Simulation summary

According to DFT-PBEsol, a free-standing 2.94 nm thick (100) film of Co (space group Fm-3m) (17 atomic layers, 300 K, current along [011], by projection on atomic spheres) (remark: a lower magnetic state may have been missed) has a percentage of ballistic conductance due to states more than 75% localized within 5 Å of the surface of 4 %.
According to PBEsol ΔSCF on HSE06 geometries, a Zn atom (bonded to 3 O at 1.85 to 1.94 Å; 2.1 Å from the defect's centre; 1.5 Å into the amorphous In3GaZn2O8 from the interface) at an O vacancy (charge +2; 0.5 Å into the amorphous In3GaZn2O8 from the interface) in a stack of bilayer of a-HfO2 on top of a-In3GaZn2O8 (remark: atoms' shifts narrowly missed their lab check; one small model of the interface; includes a wider rearrangement of the stack) has a ΔE_B(Zn 2p) referenced to the average line position inside the a-In3GaZn2O8 layer without the defect of 1.11 eV, an initial-state term of the Zn 2p XPS chemical shift, measured from the mean peak position within the amorphous In3GaZn2O8 layer of the model without the defect of 1.35 eV and a final-state shift ΔE_FS(Zn 2p) vs. the mean line inside a-In3GaZn2O8 without the defect of -0.24 eV.
According to harmonic transition-state theory on RPBE//rev-vdW-DF2, the dissociation of adsorbed Mo(NH3)(CO)4 into adsorbed Mo(NH2)(CO)4 and H on Mo/N-terminated β-Mo2N(001) (remark: a ligand is bound by another atom than usual) has a log10 k_b (s⁻¹ per site, unit coverages) at 300 °C of -0.7.
According to ωB97M-V/SMD//B3LYP-D4, the cleavage of the Sn–O bond by H2O2 (O–O bond retained) in water for the Sn(OH)F2-OSn(OH)3 cluster model of SnO2 (3 added explicit waters, c(etchant) = 1 mol/L, via initial addition of the new group to the metal) (remark: this method missed its lab check; no saddle was found, so a constrained structure stands in for it; includes the metal's uptake of water; the metal may hold too few waters; forms with a further bridge, which can be much lower, were left out) has a ΔG_TS2 (Sn-O breaking + H transfer, T = 25 °C, relative to the free reactants) of -75.3 kJ mol⁻¹.